Computed values

rhombohedral Cu2Cr3SbS8 (No. 166), neutral Cu-site vacancy, pure-element reservoirs, 28-atom supercell / PBEsol / E_form 1.06 eV
Au6Cu2Ga (C2/m), neutral Au-on-Ga antisite, 36-atom cell, from the pure elements / PBEsol / E_form 0.49 eV
tetragonal ScCu6Si2 (No. 123), neutral Si-on-Cu antisite defect (12-fold site), pure-element reservoirs, 36-atom supercell / HSE06 (remark: doubtful: it includes the strain energy of another functional's geometry) / E_form -0.59 eV
tetragonal NbRu3Si2 (No. 123), neutral Ru-site vacancy (14-fold site), pure-element reservoirs, 24-atom supercell / PBEsol / E_form 2.05 eV
monoclinic Ca2Au3Sn2 (No. 12), neutral Ca-site vacancy (next to 7 Au, 1 Ca and 6 Sn), pure-element reservoirs, 42-atom supercell / r2SCAN (remark: doubtful) / E_form 2.58 eV
HfWMo2Si8 (Cmmm), neutral Si vacancy (next to 1 Hf, 4 Mo and 5 Si), 24-atom cell, from the pure elements / PBEsol / E_form 3.12 eV
rhombohedral Ru2CoNi2Al3 (No. 160), neutral Co-on-Ru antisite defect (8-fold site), pure-element reservoirs, 32-atom supercell / MACE-MPA-0 (machine-learned potential) / E_form -0.01 eV
tetragonal Ta4AlS8 (No. 119), neutral S-site vacancy (3-fold site), pure-element reservoirs, 26-atom supercell / r2SCAN / E_form 3.75 eV
tetragonal Sr4GeS5 (No. 79), neutral S-on-Ge antisite defect, pure-element reservoirs, 40-atom supercell / r2SCAN / E_form 1.96 eV
trigonal Hf3Zr3VBi2 (No. 157), neutral vanadium interstitial, pure-element reservoirs, 27-atom supercell / PBEsol / E_form 2.58 eV
trigonal Zr3IrRhNiAl3 (No. 143), neutral Al-on-Zr antisite defect, pure-element reservoirs, 27-atom supercell / PBEsol / E_form 0.92 eV
orthorhombic Sc2ZrCoCu2Al3 (No. 38), neutral Zr-site vacancy, pure-element reservoirs, 36-atom supercell / HSE06 (remark: doubtful: it includes the strain energy of another functional's geometry) / E_form 3.49 eV
Ga6P5As (P2), neutral As-on-P antisite (site 2 of 3), 24-atom cell, from the pure elements / SCAN (remark: doubtful: it includes the strain energy of another functional's geometry) / E_form 0.23 eV
trigonal Ga7AlTeSe7 (No. 156), neutral Ga-site vacancy (site 4 of 7), pure-element reservoirs, 48-atom supercell / LDA (remark: doubtful: it includes the strain energy of another functional's geometry) / E_form 2.64 eV
triclinic GaPO2S2 (No. 1), neutral interstitial Cu, pure-element reservoirs, 36-atom supercell / PBEsol / E_form 2.00 eV
trigonal CdZnS2 (No. 156), neutral Cd-site vacancy (site 3 of 3), pure-element reservoirs, 36-atom supercell / SevenNet-l3i5 (machine-learned potential) / E_form 3.27 eV